First-principles data

According to rev-vdW-DF2, In₂B₂Sb₃As (Cm) has a V/N of 24.6 Å3/atom.
At the HSE06 hybrid DFT level, P substituting for As in BaMgAsF (P4/nmm) (1 in 8) (remark: doubtful: it includes the strain energy of another functional's geometry) shows a substitution energy of 0.15 eV.
At the HSE06 hybrid DFT level, a neutral W vacancy (site 2 of 2) in Mo₃W₄ (C2/m) (28-site supercell, μ_Mo at the Mo-rich limit) (remark: doubtful: it includes the strain energy of another functional's geometry) shows an E_f of 4.18 eV.
At the DFT-LDA level, the (100) surface of ZnHf₂ (I4/mmm) (film thickness 11.2 Å) (remark: doubtful: it includes the strain energy of another functional's geometry) shows an E_surf of 2.18 J m-2.
According to r2SCAN+rVV10, the (101̄0) surface of GaNiPtSc (P6₃mc) (film thickness 3.6 Å) has a workfunction of 3.79 eV.
At the r2SCAN meta-GGA level, the (110) surface of In₂ZnMg₃ (P4/mmm) (film thickness 6.7 Å) shows a calculated bandgap of 0.00 eV.
At the HSE06 hybrid DFT level, the (001) surface of AgS2 (Pa-3) (15.3 Å film) shows a density of electronic states g(E) within roughly 0.2 eV on either side of the Fermi level of 0.393 states/eV per atom.
According to r2SCAN meta-GGA, Ni₃RuTi₄ (P4/mmm) has a unit-cell edge length a of 4.268 Å and a length of lattice vector c of 5.987 Å.
At the HSE06 hybrid DFT level, Cu₂BaRb₉Sb₄ (P1) (long dopant–dopant distance) (remark: doubtful: the moment doesn't fit the electron count, so bands are partly filled on this k-mesh) shows a calculated widest band gap in the vicinity of the Fermi level of 0.597 eV, a calculated ε(lowest unoccupied) − ε(highest occupied) of 0.000 eV, a total spin magnetic moment of the cell of 1.75 μ_B and a largest atomic spin magnetic moment of 0.105 μ_B.
According to HISS+SOC, AlGa₃InSb₅ (Cm) has a calculated minimum direct band gap of 0.914 eV.
According to vdW-DF2, S on the N site (4-fold site) in TaBa₅N₄F₂ (Cm) (sublattice concentration 1/12) (remark: doubtful: it includes the strain energy of another functional's geometry) has a substitution energy of -0.21 eV.
At the rVV10 level, a neutral Mo vacancy (site 3 of 3) in Mo₃TaSe₆Te₂ (P1) (24 atoms per supercell, pure elements as reference) shows an E_f of 3.45 eV.
At the r2SCAN meta-GGA level, a neutral Cu self-interstitial in CuNbSe₂ (P6₃mc) (32 atoms per supercell, pure elements as reference) shows an E_f of 1.61 eV.
At the r2SCAN meta-GGA level, the (110) surface of Al₂CoTa (P4/mmm) (film thickness 8.0 Å) shows a workfunction of 4.44 eV.
At the HSE06 hybrid DFT level, the (10-11) surface of Au8AgZn6 (R-3) (11.9 Å film) (remark: doubtful: it includes the strain energy of another functional's geometry) shows an E_surf of 0.56 J m-2.
According to SOGGA, the (101̄0) surface of Ga₂Cu₃Sc (P6₃/mmc) (film thickness 10.7 Å) has a density of electronic states g(E) within roughly 0.2 eV on either side of the Fermi level of 0.479 states/eV per atom.
At the SOGGA11 level, a neutral N vacancy (site 3 of 8) in In3GaN4 (Cm) (32-atom cell, from the pure elements) (remark: doubtful: it includes the strain energy of another functional's geometry) shows an E_f of 1.05 eV.
According to HSE06+D3(BJ), a nanosheet of SnIrSe₄ (C2/m) (1 ML) has a density of electronic states g(E) within roughly 0.2 eV on either side of the Fermi level of 0.492 states/eV per atom.
At the PET-MAD-S 1.6 (machine-learned potential) level, SrAgAl2Si (Imm2) shows a V/N of 20.8 Å3/atom.
According to DFT-LDA, a neutral Te vacancy (site 2 of 2) in Hg4SeTe3 (Pmn21) (32-atom cell, from the pure elements) (remark: doubtful: it includes the strain energy of another functional's geometry) has an E_f of 2.64 eV.
According to DFT-LDA, W substituting for Nb in TaNbRu4Rh2 (P4/mmm) (1 in 4) has a density of electronic states g(E) within roughly 0.4 eV on either side of the Fermi level of 0.926 states/eV per atom.
At the r2SCAN-L level, neutral antisite Al on the P sublattice (site 3 of 4) in AlIn₇P₄As₄ (Pm) (32 atoms per supercell, pure elements as reference) (remark: doubtful: it includes the strain energy of another functional's geometry) shows an E_f of 2.26 eV.
At the HSE06 hybrid DFT level, the (100) surface of Ga₂Pt₂Ca (P4/nmm) (film thickness 6.1 Å) shows a calculated bandgap of 0.00 eV.
At the MS-B86bl level, a neutral Ni self-interstitial in NiMoSrP₂ (I4̄m2) (25 atoms per supercell, pure elements as reference) (remark: doubtful: it includes the strain energy of another functional's geometry) shows an E_f of 1.37 eV.
At the r2SCAN meta-GGA level, a neutral Sc vacancy in C15 ScIr2 (Fd-3m) (24-atom cell, Ir-rich) shows an E_f of 1.47 eV.
According to MVS, the (11-20) surface of InAl3N4 (R3m) (8.0 Å film) has an EA of 3.41 eV.
According to HSE06 hybrid DFT, a neutral Ti vacancy in Ti₃HfC₂ (P3̄m1) (supercell of 36 atoms) has a density of electronic states g(E) within roughly 0.4 eV on either side of the Fermi level of 0.471 states/eV per atom.
At the MGGAC level, the (110) surface of SnPdScLi (F4̄3m) (film thickness 9.1 Å) shows a workfunction of 2.77 eV.
According to DFT (PBEsol), ZnNiCoGe (F4̄3m) has a compression modulus of 187 GPa.
At the DFT (PBEsol) level, Cd on the Pd site in SnPdBaSi₂ (I4mm) (sublattice concentration 1/5) shows a density of electronic states g(E) within roughly 0.4 eV on either side of the Fermi level of 0.314 states/eV per atom.
According to r2SCAN meta-GGA, Fe₃MgO₅ (Cmcm) (remark: not the ground state) has a V/N of 9.8 Å3/atom.
At the r2SCAN meta-GGA level, the (100) surface of potassium silver trifluoride (KAgF₃) (Pnma) (film thickness 6.2 Å) shows an E_surf of 0.28 J m-2.